Compound & Symmetry & Method & Volume [Å³ per atom] \\
\hline
C24H36F3NO2 & P1 & r²SCAN+rVV10 & 8.2 \\